r²SCAN+U run on TlPuO₅As (space group C2/c) finished: field gradient Vzz (Tl) = -11.8 ×10²¹ V/m², field gradient's asymmetry (Tl) = 0.79, field gradient Vzz (As) = 1.63 ×10²¹ V/m², field gradient's asymmetry (As) = 0.21, quadrupole coupling size (As) = 12.3 MHz, highest NQR line (As) = 6.18 MHz
r²SCAN+rVV10 run on V₂SiTe₄ (space group P2₁/c) finished: energy of formation = -0.4 eV per atom
r²SCAN+U shifted to the HSE06 gap run on KCr(PO4)F (space group Pna21) finished: refractive index at 589 nm (along a) = 1.66, refractive index at 589 nm (along b) = 1.66, refractive index at 589 nm (along c) = 1.67
DFT-r2SCAN run on MgLa₃ (space group I4/mmm) finished: width of hyperbolic range = 0.00 eV, mean interband ε2 from 800 to 2500 nm = 54